First-principles data

Pbcn ZrO2 (011) slab in vacuum (8 cation layers), indexed with a = 5.0 Å, b = 5.6 Å, c = 5.2 Å, coverage of 3 H2O per 38 Å² on each surface
functional: PBEsol on r2SCAN+rVV10 geometries
remark: the same calculation in r2SCAN+rVV10 missed its lab check; the Pbcn crystal isn't quite a minimum
surface energy (mean of both faces, relative to the crystal and free H2O at 0 K): -0.20 J/m²

WSi2 (I4/mmm), (213)-oriented surface, axes: 3.2 × 3.2 × 7.9 Å
functional: optB88-vdW//rev-vdW-DF2
remark: not checked against measurements
surface energy: 2.48 J/m²

free-standing (-111) slab of monoclinic (P21/c) Hf0.5Zr0.5O2 with 8 cation layers, ordering: alternating Hf/Zr planes, in-plane lattice: relaxed, areas: as cut, adsorbates: none
functional: r2SCAN+rVV10
remark: not checked against measurements
surface energy (mean of both faces): 1.41 J/m²
energy relative to the bulk monoclinic (P21/c) phase: 241.7 meV per cation
magnitude of the difference between its faces' vacuum levels: 0.05 eV

a free-standing (101) film of 7 cation layers cut from rutile (P42/mnm) TiO2, bare
functional: LDA on r2SCAN+rVV10 geometries
remark: not checked against measurements
surface energy (mean of both faces): 1.39 J/m²
magnitude of the difference between its faces' vacuum levels: 0.01 eV

free-standing wurtzite (P6_3mc) ZnO(11-20) slab with 10 cation layers, 1 HF adsorbed on each surface per 29 Å² cell
functional: LDA on r2SCAN+rVV10 geometries
remark: not checked against measurements
surface energy (mean of both faces, relative to the crystal and free HF at 0 K): 0.36 J/m²
energy relative to the bulk wurtzite (P63mc) phase and free HF at 0 K: 66.0 meV per cation
energy change from the bare film (per HF taken up, negative if favorable): -1.554 eV

freestanding (111)-oriented cubic Fm-3m HfO2 thin film with a thickness of 5 cation layers, at +3% biaxial strain, bare, held to its symmetry
functional: LDA on r2SCAN+rVV10 geometries
remark: not checked against measurements; keeps its phase only while its symmetry is held
surface energy (mean of both faces, relative to the equally strained crystal): 1.55 J/m²
energy relative to the bulk monoclinic (P21/c) phase without strain: 701.1 meV per cation
magnitude of the difference between its faces' vacuum levels: 0.00 eV

free-standing wurtzite (P6_3mc) AlN(10-10) slab with 4 cation layers, adsorbate-free
functional: one-shot HSE06 on r2SCAN+rVV10 orbitals and geometries
remark: not checked against measurements
surface energy (mean of both faces): 2.36 J/m²
energy relative to the bulk wurtzite (P63mc) phase: 568.0 meV per cation

Mo3Al (Pm-3n), (210)-oriented surface, outer planes as cut: Al/Mo/AlMo4/Mo at depths of 0.0/0.6/1.1/1.7 Å
functional: rev-vdW-DF2
remark: not checked against measurements
surface energy (at mid-range chemical potentials): 2.92 J/m²
surface energy (Al-poor limit): 2.96 J/m²
surface energy (Al-rich limit): 2.88 J/m²

free-standing β-Ga2O3 (100) slab (C2/m phase) with 6 cation layers, indexed on a 12.2 × 3.0 × 5.8 Å cell, 2×1 cell, with 2 × (O replaced by 2 F) on each face per 35 Å² cell
functional: one-shot HSE06 on r2SCAN+rVV10 orbitals and geometries
remark: not checked against measurements
surface energy (mean of both faces, relative to the crystal and free HF and H2O at 0 K): 0.23 J/m²
energy relative to the bulk β (C2/m) phase and free HF and H2O at 0 K: 41.4 meV per cation
energy change from the bare film (per O replaced by 2 F, taking up HF and giving off H2O, negative if favorable): -0.345 eV
change in ionisation energy from the bare film (from the bulk band edge, mean of both faces): 2.03 eV

CuAl2 (I4/mcm), (100)-oriented surface, outer planes as cut: Cu2/Al2/Al2/Cu2 at depths of 0.0/1.0/2.1/3.0 Å, axes: 6.0 × 6.0 × 4.9 Å
functional: r2SCAN+rVV10//rev-vdW-DF2
remark: not checked against measurements; in this method the crystal is unstable against its neighbouring phases
surface energy (at mid-range chemical potentials): 1.94 J/m²

Mo (Im-3m), (433)-oriented surface, unreconstructed (211) vicinal
functional: DFT (PBEsol)
remark: not checked against measurements
surface energy: 3.39 J/m²
lab value: Mo (Im-3m): mean surface energy 2.6 J/m²

free-standing α-Al2O3(01-12) slab (corundum, R-3c) with 8 cation layers, top and bottom surfaces each with 1 additional O bonded as peroxide per 24 Å² in-plane cell, indices in the 4.8 × 4.8 × 13.0 Å basis
functional: PBEsol on r2SCAN+rVV10 geometries
remark: not checked against measurements
surface energy (mean of both faces, relative to the crystal and free O2 at 0 K): 2.51 J/m²
energy relative to the bulk α (corundum, R-3c) phase and free O2 at 0 K: 476.3 meV per cation
energy change from the bare film (per O added as a peroxide, taking up O2, negative if favorable): 1.028 eV
magnitude of the difference between its faces' vacuum levels: 0.00 eV